Simulation summary

Within r²SCAN+U+rVV10, C12H24Ba2Cl2N4NiO18 in No. 2 is found to have a mean Bader charge (Ba) of 1.72 e, a mean Bader charge (Ni) of 1.35 e, a mean Bader charge (C) of 0.99 e, a mean Bader charge (O) of -1.26 e, a mean Bader charge (N) of -1.30 e and a mean Bader charge (H) of 0.53 e.
YRhAu2 in No. 119 was studied in r2SCAN, where its mean Bader charge (Y) equals 1.77 e, its mean Bader charge (Rh) equals -0.48 e and its mean Bader charge (Au) equals -0.64 e.
CeAc4N5 in I4 was studied in r2SCAN, where its mean Bader charge (Ce) equals 1.82 e, its mean Bader charge (Ac) equals 1.90 e and its mean Bader charge (N) equals -1.88 e.
MnAg2Zn4 in No. 65 was studied in r2SCAN, where its mean Bader charge (Mn) equals 0.43 e, its mean Bader charge (Ag) equals -0.11 e and its mean Bader charge (Zn) equals -0.05 e.
SrCuSbSe3 in No. 11 was studied in r²SCAN+rVV10, where its mean Bader charge (Sr) equals 1.50 e, its mean Bader charge (Cu) equals 0.30 e, its mean Bader charge (Sb) equals 1.11 e and its mean Bader charge (Se) equals -0.97 e.
Li6Hf2ZrN6 in No. 162 was studied in r2SCAN, where its mean Bader charge (Li) equals 0.85 e, its mean Bader charge (Hf) equals 2.35 e, its mean Bader charge (Zr) equals 2.31 e and its mean Bader charge (N) equals -2.02 e.
Within r2SCAN, Cr2Pu5S12 in No. 12 is found to have a mean Bader charge (Cr) of 1.42 e, a mean Bader charge (Pu) of 1.95 e and a mean Bader charge (S) of -1.05 e.
Within r2SCAN, V6MoRh5 in No. 10 is found to have a mean Bader charge (V) of 1.03 e, a mean Bader charge (Mo) of -0.28 e and a mean Bader charge (Rh) of -1.18 e.
ZrVIr in Amm2 was studied in r2SCAN, where its mean Bader charge (Zr) equals 1.46 e, its mean Bader charge (V) equals 0.27 e and its mean Bader charge (Ir) equals -1.74 e.
Mg4NiPt3 in I4/mmm was studied in r2SCAN, where its mean Bader charge (Mg) equals 1.61 e, its mean Bader charge (Ni) equals -0.83 e and its mean Bader charge (Pt) equals -1.88 e.
Within r2SCAN, FrAgF3 in I4/mcm is found to have a mean Bader charge (Fr) of 0.94 e, a mean Bader charge (Ag) of 1.21 e and a mean Bader charge (F) of -0.72 e.
Cd2Sb3I in No. 15 was studied in r²SCAN+rVV10, where its mean Bader charge (Cd) equals 0.47 e, its mean Bader charge (Sb) equals -0.13 e and its mean Bader charge (I) equals -0.54 e.
Na4CP2O7·2H2O in P-4 was studied in r²SCAN+rVV10, where its mean Bader charge (Na) equals 0.89 e, its mean Bader charge (H) equals 0.62 e, its mean Bader charge (C) equals -0.09 e, its mean Bader charge (P) equals 3.63 e and its mean Bader charge (O) equals -1.47 e.
C12H8Br2FeN4 in No. 58 was studied in r²SCAN+rVV10, where its mean Bader charge (Fe) equals 1.31 e, its mean Bader charge (C) equals 0.36 e, its mean Bader charge (N) equals -1.30 e, its mean Bader charge (H) equals 0.11 e and its mean Bader charge (Br) equals -0.64 e.
Within r²SCAN+rVV10, K6CaCl8 in No. 225 is found to have a mean Bader charge (K) of 0.85 e, a mean Bader charge (Ca) of 1.59 e and a mean Bader charge (Cl) of -0.84 e.
Within r2SCAN, Hf2ZrPd3 in No. 123 is found to have a mean Bader charge (Hf) of 1.64 e, a mean Bader charge (Zr) of 1.38 e and a mean Bader charge (Pd) of -1.56 e.
Within r2SCAN, Ca2Rh5GaGe2 in No. 127 is found to have a mean Bader charge (Ca) of 1.35 e, a mean Bader charge (Rh) of -0.67 e, a mean Bader charge (Ga) of 0.37 e and a mean Bader charge (Ge) of 0.15 e.
Within r2SCAN, Ba2Pd3CuGe4 in No. 115 is found to have a mean Bader charge (Ba) of 1.26 e, a mean Bader charge (Pd) of -0.66 e, a mean Bader charge (Cu) of -0.11 e and a mean Bader charge (Ge) of -0.11 e.
BaPd2InAl in No. 129 was studied in r2SCAN, where its mean Bader charge (Ba) equals 1.26 e, its mean Bader charge (Pd) equals -1.41 e, its mean Bader charge (In) equals 0.20 e and its mean Bader charge (Al) equals 1.36 e.
Within r2SCAN, La4AgAl in P21/m is found to have a mean Bader charge (La) of 0.81 e, a mean Bader charge (Ag) of -1.64 e and a mean Bader charge (Al) of -1.61 e.
NbBi in No. 51 was studied in r²SCAN+rVV10, where its mean Bader charge (Nb) equals 0.39 e and its mean Bader charge (Bi) equals -0.39 e.
Sr2AlUO6 in Fm-3m was studied in r²SCAN+U, where its mean Bader charge (Sr) equals 1.63 e, its mean Bader charge (Al) equals 2.59 e, its mean Bader charge (U) equals 2.73 e and its mean Bader charge (O) equals -1.43 e.
Within r2SCAN, VPt2Zn in No. 123 is found to have a mean Bader charge (V) of 1.23 e, a mean Bader charge (Pt) of -0.90 e and a mean Bader charge (Zn) of 0.57 e.
MgV2Te2O10 in No. 2 was studied in r2SCAN, where its mean Bader charge (Mg) equals 1.78 e, its mean Bader charge (V) equals 2.33 e, its mean Bader charge (Te) equals 2.47 e and its mean Bader charge (O) equals -1.14 e.